Simulation summary

the reactant complex of the gas-phase ligand exchange Al(CH3CH(CH3)O)(CH3)2 + SiH2Cl2 → Al(CH3)2Cl + SiH2ClOCH(CH3)2, singlet
functional: PBE0-D3(BJ)//ωB97X-D3(BJ)
remark: not checked against measurements
enthalpy relative to the separated reactants at 298 K: -55.4 kJ/mol

OH-terminated amorphous TiO$_{2}$ (4.1 OH nm⁻²), tetrakis(dimethylamido)titanium adsorbed on a full inhibitor layer of bis(dimethylamino)dimethylsilane (bound by SiMe2(NMe2)2 + H* → SiC4H12N* + C2H7N; 2.0 per nm²), 1.46 nm² supercell
functional: transition-state theory on HSE06-D3(BJ)//r2SCAN+rVV10
remark: not checked against measurements; one patch of a glass that a learned potential made; with estimated vibrations
Arrhenius E$_{a}$ for molecular desorption at 250 °C: 0.88 eV
150 °C rate constant for desorption as the intact molecule, as log10(k/s⁻¹): 8.4
250 °C rate constant for desorption as the intact molecule, as log10(k/s⁻¹): 10.4
350 °C rate constant for desorption as the intact molecule, as log10(k/s⁻¹): 11.7

bare α-Al2O3(0001), ordered monolayer of the carboxylic acid C13H23F3O2 (R-COOH → RCOO* + H*, R = 12,12,12-trifluorododecyl, H* on a surface anion), 2.56 molecules per nm², 1 per cell
functional: optB88-vdW on rev-vdW-DF2 geometries
remark: not checked against measurements
per-molecule reaction energy ΔE$_{r}$ (from the uncoated surface and gaseous reactant, ΔE$_{r}$ < 0 favorable): -3.65 eV

extra H atom at an interstitial site near the amorphous HfO$_{2}$/amorphous InGaZn$_{4}$O$_{7}$ interface, 6.4 Å from interface 2 in a-InGaZn$_{4}$O$_{7}$, bonded to 1 O for q = +1 and to 1 Ga for q = -1
functional: DFT (r2SCAN)
remark: one site in one model; a metastable level in HSE06; the glass itself may hold the carrier; the same calculation in HSE06 missed its lab check
(0/-1) charge transition level above the VBM of amorphous InGaZn$_{4}$O$_{7}$: 0.87 eV

clean (110) facet of W, reaction HfCp(NMe2)3 → Hf(C5H5)(NMe2)2* + NMe2* (HfCp(NMe2)3 = (cyclopentadienyl)tris(dimethylamido)hafnium) at a full inhibitor layer of 1-hexyne (bound by BuCCH → C6H9* + ½ H2; 5.4 per nm²), less one molecule per cell,, 1.48 nm² supercell
functional: r2SCAN+rVV10
remark: not checked against measurements; from a constrained structure, not a true saddle
transition-state energy relative to the separated reactants: 5.32 eV
E$_{TS}$ − E$_{IS}$, with the adsorbed state as initial state (IS): 5.99 eV
TS energy on the inhibited surface relative to that on the uninhibited surface, each at its best site: 8.29 eV

monoclinic HfO$_{2}$, Mg-for-Hf substitution, charge -1, spin 1/2, about C1 symmetry, nucleus: O with 2 Hf at 1.98 to 2.06 Å and 1 Mg at 2.02 Å, 2.78 Å from the atom with the most spin
functional: r2SCAN on HSE06 geometries
remark: this charge is never the stable one; in a test radical the isotropic part was over 25% off the all-electron value
¹⁷O isotropic hyperfine coupling constant: -7.68 MHz
b(¹⁷O) in A∥ = a + 2b: -6.27 MHz

Ru(C$_{2}$H$_{5}$)* + O* → Ru(CH$_{3}$CH)* + OH* on Ru(10-15)
functional: optB88-vdW//rev-vdW-DF2
remark: the same calculation in rev-vdW-DF2 missed its lab check
energy barrier measured from the isolated adsorbed reactants: 1.17 eV

gaseous RuF2Cl2, name: dichlorodifluororuthenium
functional: ωB97X-D3(BJ)
remark: a ground state's spin is unsure
zero-point energy: 0.190 eV
lowest harmonic frequency: 107 1/cm
highest harmonic frequency: 698 1/cm